Relaxed structures from a DFT study of Cd on Hf's site in HfZrO4 (P21)

They can include metastable forms and reference structures, such as a clean host or a free molecule. Learned potentials proposed many of the starting structures, and made any amorphous part.

A periodic cell (CdHf15O64Zr16, charge -2), relaxed in r2SCAN with forces of up to 0.17 eV/Å left:
96
Lattice="-0.0046 0 10.5321 10.0993 0 5.2652 -0.0023 10.1551 5.266" pbc="T T T"
O 2.226 0.815 2.012
Zr 1.174 2.551 2.442
Zr 3.863 0.025 2.791
O 2.893 3.255 3.35
O 0.214 1.282 3.885
O 5.233 1.284 3.861
O 0.195 6.34 3.876
O 0.19 3.82 4.068
O 2.883 0.729 4.613
O 7.874 0.74 4.568
O 2.877 5.765 4.575
Hf 3.871 2.546 5.094
Hf 1.173 0.017 5.423
Hf 6.215 0 5.437
Hf 1.178 5.08 5.443
O 2.186 3.256 5.948
O 7.251 3.275 5.954
O 2.216 8.075 6.009
O 4.846 1.282 6.473
O 4.848 6.341 6.464
O 9.779 1.355 6.579
O 4.867 3.811 6.669
O 2.134 0.696 7.199
O 7.17 0.671 7.201
O 2.108 5.682 7.242
O 7.198 5.779 7.195
Zr 1.175 2.549 7.74
Zr 6.245 2.546 7.723
Zr 1.168 7.617 7.715
Zr 6.212 7.634 7.728
Zr 8.943 0.026 8.041
Zr 3.867 0.031 8.083
Zr 3.861 5.084 8.07
Zr 8.919 5.098 8.07
O 7.95 3.247 8.599
O 2.899 3.258 8.599
O 2.877 8.346 8.622
O 7.895 8.316 8.613
O 0.05 1.364 9.017
O 5.309 1.292 9.129
O 0.166 6.365 9.145
O 5.227 6.361 9.132
O 0.204 3.841 9.34
O 5.248 3.828 9.331
O 0.191 8.907 9.318
O 5.244 8.892 9.327
O 7.92 0.737 9.831
O 2.98 0.813 9.767
O 2.848 5.837 9.839
O 7.899 5.812 9.834
Hf 3.871 2.543 10.354
Hf 8.936 2.542 10.36
Hf 3.867 7.638 10.362
Hf 8.94 7.637 10.364
Hf 6.225 0.019 10.683
Hf 1.162 5.114 10.711
Hf 6.222 5.089 10.704
O 2.214 3.332 11.23
O 7.253 3.283 11.222
O 7.223 8.339 11.215
O 2.182 8.355 11.234
O 4.882 1.294 11.722
O 9.905 1.275 11.7
O 9.881 6.315 11.729
O 4.843 6.354 11.725
O 9.905 3.799 11.937
O 4.85 8.886 11.919
O 4.887 3.824 11.95
O 9.823 8.806 11.973
O 7.201 0.715 12.444
O 2.145 5.802 12.469
O 7.201 5.785 12.458
Zr 6.236 2.553 13.002
Zr 6.224 7.639 12.988
Zr 1.154 7.663 13.007
Zr 8.911 0.007 13.316
Zr 3.85 5.079 13.325
Zr 8.914 5.089 13.337
O 7.922 3.28 13.879
O 2.892 8.319 13.878
O 7.915 8.317 13.887
O 5.236 6.345 14.384
O 0.124 8.849 14.496
O 5.244 3.814 14.603
O 5.251 8.903 14.579
O 7.894 5.824 15.109
Hf 8.947 2.525 15.63
Hf 3.878 7.599 15.611
Hf 8.916 7.645 15.616
Cd 1.23 10.124 15.939
Hf 6.223 5.073 15.965
O 7.231 8.359 16.497
O 9.885 6.385 17.012
O 9.921 3.863 17.185
O 4.843 8.899 17.181
O 9.889 8.908 17.156

A periodic cell (CdHf15O64Zr16), relaxed in r2SCAN with forces of up to 0.51 eV/Å left:
96
Lattice="-0.0046 0 10.5321 10.0993 0 5.2652 -0.0023 10.1551 5.266" pbc="T T T"
Zr 1.115 2.637 2.446
O 2.869 3.277 3.356
O 0.228 1.276 3.844
O 5.294 1.266 3.867
O 0.194 6.316 3.861
O 0.184 3.815 4.051
O 2.845 0.76 4.466
O 7.929 0.726 4.578
O 2.863 5.788 4.556
Hf 3.874 2.548 5.069
Hf 1.179 0.02 5.409
Hf 1.177 5.082 5.435
O 7.238 3.241 5.969
O 2.206 3.256 5.957
O 2.203 8.078 6.008
O 4.852 1.237 6.406
O 4.837 6.311 6.447
O 9.834 1.362 6.578
O 4.863 3.769 6.677
O 7.146 0.657 7.221
O 2.11 5.659 7.241
O 7.196 5.774 7.17
O 2.176 0.714 7.261
Zr 6.223 2.508 7.736
Zr 1.177 2.58 7.732
Zr 1.184 7.607 7.711
Zr 6.228 7.592 7.707
Zr 8.944 0.022 8.041
Zr 3.855 5.04 8.058
Zr 8.902 5.104 8.06
Zr 4.007 10.133 8.097
O 7.935 3.246 8.586
O 7.862 8.32 8.603
O 2.883 8.379 8.614
O 2.889 3.191 8.694
O 0.072 1.358 8.993
O 4.975 1.251 9.141
O 5.214 6.338 9.107
O 0.163 6.373 9.139
O 0.211 3.845 9.34
O 5.286 3.812 9.331
O 0.201 8.92 9.319
O 5.255 8.877 9.324
O 7.85 0.79 9.79
O 2.839 5.844 9.814
O 7.891 5.819 9.813
Hf 3.865 7.601 10.334
Hf 8.923 2.549 10.351
Hf 8.914 7.595 10.351
Hf 3.92 2.667 10.483
Hf 6.219 0.002 10.676
Hf 1.154 5.138 10.698
Hf 6.233 5.104 10.695
Hf 6.276 10.141 10.682
O 2.782 0.896 10.815
O 7.266 3.304 11.229
O 7.23 8.32 11.214
O 2.222 3.435 11.299
O 2.244 8.418 11.257
O 4.987 1.331 11.748
O 9.929 1.274 11.667
O 9.887 6.309 11.721
O 4.851 6.351 11.712
O 4.894 3.842 11.946
O 9.904 3.802 11.92
O 4.891 8.852 11.893
O 9.807 8.791 11.982
O 2.448 0.95 12.295
O 7.234 0.716 12.43
O 2.158 5.864 12.446
O 7.212 5.775 12.451
Zr 6.275 2.564 13.002
Zr 6.262 7.598 13.004
Zr 1.148 7.655 12.985
Zr 3.92 10.064 13.177
Zr 8.911 0.001 13.275
Zr 3.829 5.091 13.324
Zr 8.931 5.089 13.331
O 7.948 3.276 13.893
O 7.928 8.334 13.886
O 2.849 8.412 13.928
O 5.219 6.335 14.374
O 0.063 8.779 14.429
O 5.237 3.802 14.588
O 5.254 8.889 14.553
O 7.879 5.83 15.093
Hf 8.95 2.53 15.622
Hf 3.87 7.59 15.615
Hf 8.916 7.644 15.607
Cd 0.985 10.013 15.839
Hf 6.223 5.051 15.954
O 7.238 8.377 16.486
O 9.882 6.394 17.005
O 9.911 8.912 17.129
O 9.904 3.882 17.176
O 4.858 8.888 17.17

A periodic cell (CdHf15O64Zr16, charge +2), relaxed in r2SCAN with forces of up to 0.50 eV/Å left:
96
Lattice="-0.0046 0 10.5321 10.0993 0 5.2652 -0.0023 10.1551 5.266" pbc="T T T"
O 2.455 0.982 1.808
Zr 1.106 2.636 2.467
O 2.855 3.297 3.373
O 0.217 1.281 3.855
O 5.292 1.26 3.866
O 0.189 6.313 3.854
O 0.18 3.817 4.057
O 2.839 0.764 4.466
O 2.844 5.826 4.544
O 7.932 0.722 4.576
Hf 3.882 2.543 5.075
Hf 1.178 0.022 5.411
Hf 1.17 5.085 5.427
O 7.248 3.242 5.977
O 2.229 3.293 5.98
O 2.193 8.168 6.008
O 4.855 1.235 6.407
O 4.841 6.31 6.438
O 9.868 1.335 6.571
O 4.865 3.765 6.68
O 7.149 0.655 7.214
O 2.146 5.745 7.207
O 7.2 5.777 7.162
O 2.18 0.724 7.252
Zr 6.215 2.498 7.742
Zr 1.176 2.568 7.729
Zr 1.153 7.618 7.732
Zr 6.221 7.586 7.698
Zr 8.941 0.032 8.044
Zr 3.871 5.048 8.046
Zr 8.899 5.098 8.053
Zr 4.007 10.121 8.107
O 7.927 3.245 8.592
O 7.861 8.318 8.602
O 2.874 8.373 8.613
O 2.873 3.207 8.708
O 0.102 1.326 9.019
O 4.956 1.251 9.14
O 5.214 6.334 9.099
O 0.164 6.364 9.13
O 0.213 3.827 9.342
O 5.287 3.811 9.331
O 0.202 8.917 9.318
O 5.256 8.869 9.319
O 7.838 0.798 9.784
O 2.832 5.84 9.798
O 7.888 5.813 9.807
Hf 3.875 7.592 10.336
Hf 8.923 2.55 10.357
Hf 8.901 7.58 10.353
Hf 3.934 2.675 10.479
Hf 6.215 0 10.673
Hf 1.151 5.127 10.695
Hf 6.236 5.1 10.695
Hf 6.275 10.14 10.678
O 2.761 0.911 10.893
O 7.273 3.31 11.241
O 7.222 8.315 11.209
O 2.243 3.445 11.313
O 2.253 8.423 11.258
O 4.975 1.325 11.738
O 9.924 1.278 11.682
O 4.853 6.344 11.709
O 9.891 6.314 11.726
O 4.899 3.838 11.948
O 9.914 3.807 11.921
O 4.885 8.843 11.889
O 9.794 8.788 11.976
O 7.224 0.708 12.428
O 7.219 5.78 12.446
O 2.169 5.869 12.432
Zr 6.27 2.555 13.008
Zr 1.143 7.641 12.98
Zr 6.256 7.594 13.001
Zr 3.918 10.062 13.164
Zr 8.905 -0.001 13.272
Zr 3.837 5.09 13.321
Zr 8.927 5.077 13.333
O 7.955 3.252 13.898
O 7.934 8.335 13.88
O 2.827 8.427 13.944
O 5.215 6.337 14.373
O 0.045 8.771 14.434
O 5.252 8.884 14.546
O 5.239 3.796 14.59
O 7.88 5.825 15.086
Hf 8.958 2.516 15.637
Hf 3.891 7.596 15.605
Hf 8.922 7.637 15.609
Cd 1.016 9.988 15.81
Hf 6.229 5.045 15.953
O 7.244 8.376 16.481
O 9.886 6.383 16.998
O 9.911 8.908 17.13
O 9.905 3.865 17.179
O 4.854 8.88 17.163

A periodic cell (CdHf15O64Zr16, charge -1, atomic moments summing to 0.9 μB), relaxed in r2SCAN with forces of up to 0.12 eV/Å left:
96
Lattice="-0.0046 0 10.5321 10.0993 0 5.2652 -0.0023 10.1551 5.266" pbc="T T T"
O 2.198 0.78 2.014
Zr 1.151 2.562 2.457
Zr 3.89 0.013 2.794
O 2.888 3.247 3.341
O 0.202 1.29 3.896
O 5.234 1.281 3.862
O 0.194 6.354 3.874
O 0.188 3.829 4.067
O 2.86 0.739 4.575
O 7.878 0.745 4.566
O 2.878 5.761 4.573
Hf 3.871 2.555 5.092
Hf 1.161 0.019 5.428
Hf 6.22 0.006 5.432
Hf 1.178 5.089 5.446
O 2.185 3.261 5.949
O 7.247 3.27 5.958
O 2.224 8.062 6.014
O 4.835 1.275 6.459
O 4.853 6.337 6.465
O 9.772 1.359 6.589
O 4.864 3.806 6.668
O 2.138 0.699 7.199
O 7.158 0.677 7.204
O 2.109 5.68 7.247
O 7.2 5.779 7.189
Zr 6.241 2.548 7.723
Zr 1.17 2.562 7.74
Zr 1.189 7.61 7.728
Zr 6.224 7.624 7.724
Zr 3.865 0.007 8.053
Zr 8.932 0.046 8.055
Zr 3.863 5.078 8.07
Zr 8.918 5.104 8.069
O 2.897 3.245 8.611
O 7.945 3.252 8.6
O 2.888 8.338 8.622
O 7.92 8.315 8.601
O 0.072 1.362 9.03
O 5.257 1.277 9.124
O 0.173 6.365 9.148
O 5.231 6.359 9.129
O 0.2 3.843 9.338
O 5.249 3.821 9.333
O 0.191 8.913 9.318
O 5.245 8.895 9.322
O 2.993 0.765 9.816
O 7.894 0.755 9.824
O 2.852 5.83 9.84
O 7.899 5.819 9.831
Hf 3.874 2.565 10.375
Hf 8.929 2.558 10.365
Hf 3.87 7.628 10.36
Hf 8.935 7.634 10.356
Hf 6.214 0.013 10.687
Hf 1.161 5.112 10.707
Hf 6.225 5.091 10.702
O 2.202 3.314 11.231
O 7.248 3.29 11.228
O 7.227 8.346 11.21
O 2.19 8.362 11.232
O 4.869 1.288 11.731
O 9.895 1.281 11.705
O 9.88 6.334 11.736
O 4.848 6.352 11.727
O 4.875 3.818 11.94
O 9.901 3.811 11.933
O 9.85 8.841 11.946
O 4.853 8.882 11.919
O 7.195 0.715 12.442
O 2.146 5.8 12.464
O 7.202 5.788 12.455
Zr 6.238 2.555 13.003
Zr 6.23 7.63 12.989
Zr 1.163 7.657 12.999
Zr 8.911 0.026 13.318
Zr 3.85 5.079 13.324
Zr 8.914 5.094 13.337
O 7.922 3.279 13.881
O 2.892 8.316 13.878
O 7.942 8.321 13.863
O 5.236 6.34 14.382
O 0.138 8.872 14.512
O 5.239 3.812 14.598
O 5.26 8.893 14.572
O 7.893 5.831 15.104
Hf 8.947 2.528 15.629
Hf 3.887 7.59 15.609
Hf 8.922 7.644 15.617
Hf 6.226 5.07 15.961
Cd 1.241 10.097 15.974
O 7.234 8.36 16.485
O 9.888 6.385 17.008
O 9.919 3.864 17.188
O 4.851 8.892 17.181
O 9.896 8.912 17.165

A periodic cell (CdHf15O64Zr16, charge +1, atomic moments summing to 0.9 μB), relaxed in r2SCAN with forces of up to 0.25 eV/Å left:
96
Lattice="-0.0046 0 10.5321 10.0993 0 5.2652 -0.0023 10.1551 5.266" pbc="T T T"
Zr 1.122 2.641 2.459
O 2.869 3.285 3.359
O 0.226 1.276 3.846
O 5.295 1.264 3.867
O 0.19 6.309 3.855
O 0.184 3.812 4.051
O 2.841 0.758 4.464
O 7.935 0.719 4.583
O 2.852 5.813 4.551
Hf 3.875 2.547 5.073
Hf 1.177 0.024 5.414
Hf 1.172 5.079 5.426
O 7.241 3.239 5.973
O 2.216 3.277 5.97
O 2.187 8.132 6.014
O 4.851 1.236 6.408
O 4.839 6.311 6.442
O 9.851 1.342 6.575
O 4.864 3.768 6.678
O 7.141 0.654 7.221
O 2.134 5.729 7.216
O 7.195 5.775 7.167
O 2.177 0.719 7.261
Zr 6.221 2.507 7.736
Zr 1.175 2.575 7.732
Zr 1.153 7.609 7.746
Zr 6.228 7.59 7.699
Zr 8.931 0.039 8.054
Zr 3.87 5.045 8.053
Zr 8.898 5.093 8.052
Zr 4.011 10.135 8.108
O 7.938 3.238 8.585
O 7.861 8.318 8.593
O 2.876 8.373 8.601
O 2.881 3.205 8.696
O 0.091 1.341 9.015
O 4.966 1.25 9.142
O 5.214 6.338 9.102
O 0.162 6.364 9.137
O 0.21 3.839 9.338
O 5.285 3.812 9.329
O 0.201 8.918 9.319
O 5.249 8.876 9.319
O 7.846 0.794 9.789
O 2.836 5.842 9.804
O 7.891 5.807 9.806
Hf 3.868 7.595 10.336
Hf 8.897 7.58 10.331
Hf 8.924 2.553 10.357
Hf 3.926 2.674 10.474
Hf 6.218 0.002 10.68
Hf 1.158 5.125 10.702
Hf 6.235 5.098 10.696
Hf 6.275 10.141 10.681
O 2.79 0.882 10.846
O 7.269 3.305 11.235
O 7.226 8.315 11.207
O 2.231 3.432 11.301
O 2.249 8.422 11.262
O 4.981 1.327 11.745
O 9.927 1.277 11.676
O 4.853 6.348 11.709
O 9.893 6.321 11.723
O 4.894 3.838 11.942
O 9.91 3.809 11.92
O 4.885 8.847 11.895
O 9.801 8.794 11.972
O 2.445 0.951 12.295
O 7.228 0.712 12.434
O 7.212 5.78 12.448
O 2.163 5.87 12.444
Zr 6.273 2.564 13.003
Zr 1.139 7.649 12.986
Zr 6.262 7.597 12.996
Zr 3.921 10.07 13.172
Zr 8.913 0.001 13.278
Zr 3.831 5.089 13.32
Zr 8.924 5.081 13.329
O 7.952 3.266 13.894
O 7.945 8.334 13.871
O 2.832 8.43 13.955
O 5.215 6.339 14.371
O 0.056 8.773 14.437
O 5.259 8.888 14.547
O 5.237 3.802 14.589
O 7.88 5.828 15.087
Hf 8.949 2.525 15.623
Hf 3.898 7.589 15.598
Hf 8.916 7.638 15.612
Cd 0.993 10.009 15.853
Hf 6.23 5.043 15.954
O 7.237 8.374 16.476
O 9.883 6.385 17.001
O 9.91 8.908 17.129
O 9.908 3.864 17.178
O 4.849 8.883 17.162

A periodic cell (CdHf15O64Zr16, charge +1, atomic moments summing to 0.9 μB), relaxed in r2SCAN with forces of up to 0.23 eV/Å left:
96
Lattice="-0.0046 0 10.5321 10.0993 0 5.2652 -0.0023 10.1551 5.266" pbc="T T T"
Zr 1.107 2.676 2.555
O 2.289 0.811 2.821
O 2.872 3.322 3.394
O 0.129 1.326 3.938
O 5.205 1.271 3.888
O 0.197 6.338 3.877
O 0.173 3.848 4.072
O 2.67 0.769 4.282
O 7.906 0.732 4.586
O 2.858 5.831 4.564
Hf 3.914 2.635 5.102
Hf 1.189 5.1 5.448
Hf 6.239 0.006 5.46
O 7.246 3.251 5.948
O 2.201 3.288 5.955
O 2.297 8.289 6.083
O 4.806 1.263 6.427
O 4.862 6.313 6.444
O 9.97 1.335 6.597
O 4.862 3.802 6.652
O 2.177 0.743 7.057
O 7.198 0.716 7.191
O 7.205 5.744 7.17
O 2.148 5.77 7.205
Zr 1.171 2.564 7.736
Zr 6.245 2.557 7.725
Zr 6.283 7.546 7.713
Zr 1.198 7.624 7.747
Zr 3.857 0.007 8.044
Zr 4.121 10.009 8.025
Zr 8.932 0.05 8.058
Zr 3.869 5.092 8.064
Zr 8.915 5.114 8.075
O 2.874 3.274 8.622
O 7.938 3.257 8.61
O 2.95 8.296 8.621
O 7.912 8.297 8.595
O 0.094 1.34 9.032
O 5.239 1.273 9.112
O 5.23 6.346 9.127
O 0.192 6.351 9.139
O 0.193 3.827 9.343
O 5.247 3.82 9.316
O 0.204 8.91 9.292
O 5.282 8.877 9.336
O 2.944 0.788 9.801
O 7.884 0.75 9.83
O 2.852 5.806 9.848
O 7.888 5.817 9.822
Hf 8.933 7.621 10.339
Hf 3.868 2.572 10.36
Hf 8.899 2.565 10.378
Hf 3.856 7.602 10.378
Hf 1.161 5.086 10.705
Hf 6.217 5.078 10.702
Hf 1.016 10.146 10.75
O 7.217 3.265 11.24
O 2.189 8.398 11.232
O 7.246 8.358 11.218
O 2.187 3.237 11.291
O 4.798 1.231 11.725
O 4.855 6.343 11.726
O 9.907 6.358 11.739
O 9.827 1.276 11.752
O 4.859 3.8 11.94
O 9.913 3.815 11.928
O 9.863 8.848 11.939
O 4.863 8.878 11.925
O 7.212 5.782 12.445
O 7.127 0.672 12.474
O 2.14 5.789 12.456
Zr 6.232 2.547 13.003
Zr 1.15 7.644 13.004
Zr 6.243 7.622 12.98
Zr 8.884 0.012 13.34
Zr 3.851 5.094 13.314
Zr 8.918 5.086 13.329
O 7.956 8.338 13.846
O 7.926 3.253 13.883
O 2.872 8.34 13.891
O 5.24 6.344 14.375
O 0.116 8.837 14.476
O 5.247 3.82 14.586
O 5.249 8.891 14.565
O 7.902 5.827 15.084
Hf 8.959 2.517 15.632
Hf 3.901 7.587 15.592
Hf 8.923 7.616 15.593
Hf 6.242 5.066 15.94
Cd 1.194 10.111 15.918
Hf 6.23 10.149 15.93
O 7.262 8.338 16.464
O 9.895 6.378 17.002
O 9.874 8.904 17.146
O 9.884 3.86 17.193
O 4.938 8.818 17.154

A periodic cell (CdHf15O64Zr16), relaxed in r2SCAN with forces of up to 0.35 eV/Å left:
96
Lattice="-0.0046 0 10.5321 10.0993 0 5.2652 -0.0023 10.1551 5.266" pbc="T T T"
Zr 1.099 2.676 2.538
O 2.298 0.823 2.815
O 2.868 3.32 3.396
O 0.139 1.322 3.93
O 5.203 1.27 3.889
O 0.201 6.347 3.883
O 0.172 3.847 4.071
O 2.67 0.777 4.285
O 7.898 0.731 4.585
O 2.866 5.818 4.567
Hf 3.912 2.629 5.104
Hf 6.236 0.004 5.468
Hf 1.192 5.096 5.45
O 2.197 3.28 5.95
O 7.247 3.254 5.942
O 2.305 8.246 6.074
O 4.811 1.268 6.433
O 4.862 6.315 6.447
O 9.953 1.347 6.595
O 4.86 3.808 6.649
O 2.185 0.741 7.04
O 7.205 0.712 7.192
O 2.138 5.74 7.214
O 7.206 5.742 7.172
Zr 1.173 2.555 7.734
Zr 6.247 2.56 7.724
Zr 6.287 7.549 7.718
Zr 1.194 7.632 7.718
Zr 8.947 0.024 8.039
Zr 4.114 10.003 8.021
Zr 3.859 0.022 8.076
Zr 3.866 5.098 8.067
Zr 8.919 5.125 8.084
O 2.877 3.279 8.612
O 7.941 3.259 8.609
O 2.946 8.302 8.63
O 7.912 8.298 8.614
O 0.066 1.354 9.01
O 5.286 1.285 9.11
O 0.189 6.352 9.138
O 5.232 6.351 9.133
O 0.195 3.828 9.346
O 5.247 3.824 9.315
O 0.202 8.904 9.294
O 5.284 8.878 9.34
O 7.908 0.734 9.837
O 2.934 0.817 9.762
O 7.891 5.821 9.83
O 2.854 5.809 9.854
Hf 3.865 2.556 10.343
Hf 8.901 2.555 10.373
Hf 3.855 7.609 10.383
Hf 8.949 7.64 10.374
Hf 1.158 5.096 10.705
Hf 6.216 5.081 10.702
Hf 1.017 10.145 10.743
O 7.218 3.261 11.234
O 2.18 8.391 11.226
O 7.237 8.354 11.225
O 2.189 3.247 11.289
O 4.799 1.229 11.718
O 9.831 1.273 11.744
O 4.851 6.34 11.728
O 9.908 6.332 11.733
O 4.863 3.8 11.942
O 9.912 3.802 11.93
O 4.858 8.885 11.923
O 9.848 8.823 11.964
O 7.212 5.778 12.447
O 7.128 0.675 12.469
O 2.141 5.794 12.458
Zr 6.229 2.545 13
Zr 6.236 7.626 12.986
Zr 1.155 7.652 13.005
Zr 8.878 0.008 13.338
Zr 3.85 5.093 13.314
Zr 8.921 5.084 13.33
O 7.919 3.257 13.882
O 2.879 8.335 13.877
O 7.925 8.334 13.873
O 5.244 6.338 14.375
O 0.12 8.845 14.476
O 5.246 3.817 14.588
O 5.242 8.896 14.571
O 7.904 5.823 15.091
Hf 8.96 2.513 15.635
Hf 3.883 7.594 15.601
Hf 8.922 7.619 15.591
Hf 6.237 5.07 15.94
Cd 1.2 10.126 15.902
Hf 6.237 10.15 15.92
O 7.264 8.336 16.479
O 9.893 6.385 17.007
O 9.871 8.907 17.148
O 9.883 3.877 17.192
O 4.946 8.819 17.159

A periodic cell (CdHf15O64Zr16, charge +2), relaxed in r2SCAN with forces of up to 0.35 eV/Å left:
96
Lattice="-0.0046 0 10.5321 10.0993 0 5.2652 -0.0023 10.1551 5.266" pbc="T T T"
Zr 1.099 2.667 2.559
O 2.292 0.819 2.825
O 2.866 3.32 3.401
O 0.127 1.325 3.943
O 5.206 1.269 3.892
O 0.195 6.339 3.878
O 0.173 3.848 4.075
O 2.669 0.774 4.292
O 7.905 0.732 4.583
O 2.851 5.837 4.558
Hf 3.921 2.626 5.107
Hf 1.182 5.105 5.445
Hf 6.241 0.005 5.459
O 7.25 3.252 5.947
O 2.212 3.305 5.963
O 2.301 8.283 6.077
O 4.81 1.261 6.435
O 4.861 6.313 6.441
O 9.975 1.329 6.593
O 4.865 3.803 6.651
O 2.181 0.747 7.052
O 7.203 0.714 7.189
O 7.207 5.746 7.166
O 2.158 5.784 7.197
Zr 1.171 2.563 7.736
Zr 6.241 2.554 7.723
Zr 6.279 7.545 7.714
Zr 1.188 7.634 7.747
Zr 3.856 0.004 8.042
Zr 4.114 10.009 8.025
Zr 8.938 0.049 8.05
Zr 3.881 5.093 8.063
Zr 8.914 5.113 8.074
O 2.869 3.279 8.624
O 7.931 3.258 8.616
O 2.94 8.293 8.625
O 7.909 8.297 8.599
O 0.098 1.336 9.03
O 5.235 1.275 9.119
O 5.232 6.347 9.128
O 0.197 6.351 9.136
O 0.195 3.823 9.343
O 5.25 3.818 9.315
O 0.204 8.91 9.294
O 5.282 8.873 9.339
O 2.942 0.787 9.8
O 7.871 0.76 9.822
O 2.848 5.809 9.842
O 7.888 5.82 9.822
Hf 8.934 7.626 10.344
Hf 3.875 2.569 10.36
Hf 8.902 2.568 10.381
Hf 3.865 7.604 10.38
Hf 1.155 5.086 10.706
Hf 6.217 5.079 10.698
Hf 1.016 10.149 10.75
O 7.221 3.27 11.248
O 2.193 8.401 11.235
O 7.241 8.354 11.218
O 2.195 3.243 11.294
O 4.799 1.234 11.728
O 4.855 6.339 11.725
O 9.901 6.357 11.742
O 9.823 1.281 11.754
O 4.857 3.798 11.938
O 9.913 3.819 11.927
O 9.859 8.845 11.941
O 4.858 8.877 11.925
O 7.214 5.781 12.444
O 7.127 0.671 12.467
O 2.145 5.787 12.452
Zr 6.225 2.541 13.006
Zr 1.141 7.64 13
Zr 6.236 7.62 12.979
Zr 8.879 0.01 13.338
Zr 3.856 5.09 13.312
Zr 8.919 5.085 13.334
O 7.925 3.249 13.891
O 2.868 8.333 13.887
O 7.953 8.34 13.85
O 5.24 6.34 14.374
O 0.118 8.836 14.469
O 5.248 3.817 14.587
O 5.254 8.889 14.559
O 7.904 5.828 15.083
Hf 8.967 2.511 15.637
Hf 3.911 7.591 15.591
Hf 8.933 7.615 15.595
Hf 6.243 5.068 15.938
Cd 1.202 10.099 15.906
Hf 6.22 10.152 15.93
O 7.266 8.343 16.463
O 9.895 6.375 17.001
O 9.868 8.904 17.144
O 9.882 3.858 17.194
O 4.936 8.817 17.151
